r²SCAN+U predicts that Ra₂CoF₆ in I4/mmm, No. 139 has a mean atoms-in-molecules (AIM) basin volume for Ra of 26.3 Å³, a mean atoms-in-molecules (AIM) basin volume for Co of 9.0 Å³ and a mean atoms-in-molecules (AIM) basin volume for F of 13.8 Å³.

r2SCAN predicts that SrCaSi₃ in Cmcm, No. 63 has an imaginary part of the interband dielectric function at 0.5 eV of 40, an imaginary part of the interband dielectric function at 0.75 eV of 32, an imaginary part of the interband dielectric function at 1 eV of 26, an imaginary part of the interband dielectric function at 1.25 eV of 20, an imaginary part of the interband dielectric function at 1.5 eV of 12 and an imaginary part of the interband dielectric function at 2 eV of 4.5.

HSE06 gives C16H18Cu4I4N6 in P-1 a theoretical lowest direct bandgap of 1.88 eV, a bandgap calculated with spin–orbit coupling (SOC) of 1.74 eV and a theoretical SOC-corrected minimum direct gap of 1.78 eV.

r2SCAN predicts that PdAuGa₄ in I4₁/amd, No. 141 has a mean atoms-in-molecules (AIM) basin volume for Pd of 20.6 Å³, a mean atoms-in-molecules (AIM) basin volume for Au of 24.4 Å³ and a mean atoms-in-molecules (AIM) basin volume for Ga of 15.9 Å³.

r2SCAN predicts that NaYb(CO₃)F₂ in Pnma, No. 62 has a hole effective mass along [100] of 5.5 m₀.

r2SCAN predicts that Y₃Pt₄Ga₂ in C2/m, No. 12 has a NN Pt–Ga separation of 2.51 angstrom and a NN Y–Pt separation of 2.91 angstrom.

r²SCAN+U+rVV10 gives NiMn₃O₈ in R-3m, No. 166 an electron effective mass mn* (density of states) of 1.6 m₀, a conduction band effective density of states Nc at 300 K of 5.1e+19 per cm³, an energy separation to the next conduction band of the same spin of 0.61 eV, a spin splitting between the conduction band edges of 0.31 eV, a hole mass of 4.0 m₀ and a hole density-of-states effective mass of 14 m₀.

r2SCAN predicts that YRh₂Sn₄ in Pnma, No. 62 has an average net Bader charge per Y atom of 1.62 e, an average net Bader charge per Rh atom of -1.10 e and an average net Bader charge per Sn atom of 0.14 e.

r2SCAN gives BiTiSbO₆ in P-31c, No. 163 a NN Ti–O separation of 1.97 angstrom, a NN Sb–O separation of 1.98 angstrom and a NN Bi–O separation of 2.39 angstrom.

r²SCAN+rVV10 predicts that CsAuSe₄ in Cmcm, No. 63 has an average net Bader charge per Cs atom of 0.81 e, an average net Bader charge per Au atom of 0.15 e and an average net Bader charge per Se atom of -0.24 e.

r2SCAN predicts that Pd₃InSn₂ in Cmcm, No. 63 has a mean atoms-in-molecules (AIM) basin volume for Pd of 20.1 Å³, a mean atoms-in-molecules (AIM) basin volume for In of 19.4 Å³ and a mean atoms-in-molecules (AIM) basin volume for Sn of 20.6 Å³.

r2SCAN predicts that Y₄CS₂ in Cmmm, No. 65 (remark: metallic, and in good metals electrons carry most of the heat) has an electronic heat conductivity λe at 300 K by the Wiedemann–Franz–Lorenz law of 23 W/mK, a ratio of bulk to shear moduli (K/G) of 1.50, a longitudinal sound velocity of 5.87 km/s, a transverse wave speed cT of 3.49 km/s, an average sound velocity of 3.86 km/s, a Debye temperature of 406 K and a minimum lattice thermal conductivity κ_min of 0.89 W/mK.

r²SCAN+rVV10 gives Na₂TlRhCl₆ in R3, No. 146 an effective mass of conduction electrons within the a–b plane of 1.4 m₀ and an electron mass parallel to the c-axis of 1.8 m₀.

r²SCAN+rVV10 shifted to the HSE06 gap predicts that BaAs₂S₄ in P1, No. 1 has a theoretical absorption onset relative to the band gap of 0.18 eV, a direct optical absorption onset E_onset at 10 μm⁻¹ of 3.32 eV, a direct contribution to the absorption coefficient at 589 nm of 0.00 per μm and a photovoltaic efficiency limit of a 0.5 μm film from direct optical transitions of 5.9 %.

r2SCAN predicts that Li₂AcRhH₈ in P-3m1, No. 164 has a mh* (ab plane) of 0.47 m₀ and a hole effective mass along the c axis of 3.9 m₀.

HSE06 gives Na₅Ho₄Si₄O₁₆F in I-4, No. 82 (remark: 4f levels left out) a theoretical energy band gap of 6.7 eV.